DFT results

- MoSTe [R3m, no. 160], pressure: 4 GPa: TASK hole mass (harmonic mean over directions) 0.681 m_e
- TiO2 [P6222]: DFT (PBE) (remark: doubtful) hole mass (harmonic mean over directions) 1.706 m_e; vs measured: TiO2 (anatase, I41/amd): hole mass 0.8 m_e
- YTaBr7Cl [P1, no. 1]: DFT-LDA (remark: doubtful: the cell may not be fully relaxed) hole mass (harmonic mean over directions) 1.130 m_e
- LaLuSc2O6 [R32, no. 155]: DFT-LDA hole mass (harmonic mean over directions) 0.795 m_e
- PbAl2TiO6 [P4/mmm, no. 123]: SCAN (remark: doubtful) hole mass (harmonic mean over directions) 0.405 m_e
- TiSi3O8 [R-3m, no. 166], (11-20) in-plane biaxial strain of -1.5%: DFT-LDA hole mass (harmonic mean over directions) 1.450 m_e
- HfSiO4 [Cmmm, no. 65]: WC hole mass (harmonic mean over directions) 1.796 m_e
- Si2N2O [Cmc21, no. 36], (100) in-plane biaxial strain of +3%: DFT (r2SCAN) hole mass (harmonic mean over directions) 2.436 m_e
- AgCu2Al3O6 [C2/m, no. 12], (001) in-plane biaxial strain of -0.5%: revPBE+D3(BJ) hole mass (harmonic mean over directions) 1.452 m_e
- SiO2 [Ama2, no. 40], (100) in-plane biaxial strain of +2%: GLLB-SC (remark: doubtful) hole mass (harmonic mean over directions) 4.157 m_e
- tetragonal PbTiO3 [P4mm], -1% biaxial strain in the (110) plane: DFT (PBE) (remark: doubtful: it relaxed to a cell whose proportions differ from the given one's by over 8%) hole mass (harmonic mean over directions) 0.538 m_e, energy relative to the unstrained cell 1.488 meV/atom, mean in-plane stress, positive in tension -1.710 GPa
- GeSc2Se2Te2 [I-4m2, no. 119]: DFT (PBEsol) (remark: doubtful: the gap is so narrow that the bands may be inverted) hole mass (harmonic mean over directions) 0.243 m_e
- cubic CsSnBr3 [Pm-3m], +2.4% biaxial strain in the (111) plane, other dimensions held: DFT (PBEsol) hole mass (harmonic mean over directions) 0.048 m_e, mean in-plane stress, positive in tension 1.027 GPa
- Ga3AlPAs3 [Amm2, no. 38], +1.6% strain applied along the [010] axis: GLLB-SC hole mass (harmonic mean over directions) 0.163 m_e
- Rb2S3 [Cmc21, no. 36], (100) in-plane biaxial strain of -0.5%: DFT (PBE) hole mass (harmonic mean over directions) 3.380 m_e, energy relative to the unstrained cell 0.121 meV/atom, mean in-plane stress, positive in tension -0.114 GPa
- tetragonal Cu2HgI4, (100) in-plane biaxial strain of +1.2%: DFT (r2SCAN) hole mass (harmonic mean over directions) 0.527 m_e, energy relative to the unstrained cell 0.549 meV/atom, mean in-plane stress, positive in tension 0.254 GPa